{"formula": "AlTi2N MAX phase", "xc": "r2SCAN-L", "electronic density of states near the Fermi level (within about 0.2 eV) [states/eV per atom]": 0.468}
{"formula": "Zn2Cd3S3Se2", "sg": "R3m", "xc": "PET-OMat-S (machine-learned potential)", "C44 [GPa]": 17.84, "VRH Poisson's ratio": 0.328, "polycrystalline P-wave velocity [km s⁻¹]": 4.128, "vt (polycrystal) [km s⁻¹]": 2.088, "Debye temperature ΘD from the average sound velocity [K]": 238.0}
{"formula": "AlIn2YN4", "sg": "Pmm2", "xc": "DFT (PBEsol)", "electron effective mass [m₀]": 0.18}
{"formula": "ordered GaP0.8Sb0.2", "sg": "I-4m2", "xc": "DFT (PBEsol)", "remark": "doubtful", "ε(0)": 14.3}
{"formula": "ScKS2", "sg": "P-3m1", "xc": "DFT-LDA", "enthalpy of formation [eV per atom]": -1.91}
{"formula": "BiSnHgAs", "sg": "I212121", "xc": "TASK", "electronic density of states near the Fermi level (within about 0.4 eV) [states/eV per atom]": 0.123}
{"formula": "NaMoCl6", "sg": "R-3", "case": "+2% uniaxial strain along [0001]", "xc": "DFT (PBEsol)", "lowest q = 0 optical phonon frequency ν_opt (minus sign if imaginary) [1/cm]": 54.74}
{"formula": "Hf6NiGe2", "sg": "P-62m", "xc": "DFT-LDA", "V/N [A^3/atom]": 18.0}
{"formula": "GeGa2O4", "sg": "Ama2", "case": "+1% equibiaxial strain in (010)", "xc": "r2SCAN meta-GGA", "lowest q = 0 optical phonon frequency ν_opt (minus sign if imaginary) [1/cm]": 39.35, "direction-averaged optical dielectric constant": 3.544, "directionally averaged long-wavelength refractive index": 1.882}
{"formula": "GaPt2TiSr", "sg": "I-4m2", "case": "-1.5% equibiaxial strain in (001)", "xc": "HISS", "lowest q = 0 optical phonon frequency ν_opt (minus sign if imaginary) [1/cm]": 94.40}
{"formula": "Ag5Li", "sg": "Pmmm", "xc": "GAM", "remark": "doubtful: it relaxed to a cell whose proportions differ from the given one's by over 8%", "enthalpy of formation [eV per atom]": -0.01}
{"formula": "ordered MgSe0.5Te0.5", "sg": "R3m", "xc": "SCAN", "computed minimum direct band gap [eV]": 2.345}